Simulation summary

formula	system	theory	I 5p share of the extra electron's orbital in the rearranged anion [%]	Al 3p share of the extra electron's orbital in the rearranged anion [%]	Al 3s share of the extra electron's orbital in the rearranged anion [%]	share of the extra electron's orbital in the rearranged anion that lies outside the free atoms' occupied shells [%]	root-mean-square radius of the extra electron's orbital in the rearranged anion [Å]
gaseous [AlI3]2	name: aluminium triiodide dimer	ωB97M-V//ωB97X-D3(BJ)	55	23	12	9	2.7